3C-SiC (F-43m, cubic), point defect Cl_{C}; HSE06; nearest-neighbour Cl–Si distance, charge state +3 2.27 Å; Cl dopant offset from the lattice site at q = +3 0.00 Å; nearest-neighbour Cl–Si distance, charge state +2 2.29 Å; Cl dopant offset from the lattice site at q = +2 0.01 Å; nearest-neighbour Cl–Si distance, charge state +1 2.31 Å; Cl dopant offset from the lattice site at q = +1 0.01 Å